Computed values

At the SevenNet-0 (machine-learned potential) level, YHf2Zr [Pmm2] shows a ΔHf of 0.1 eV atom⁻¹.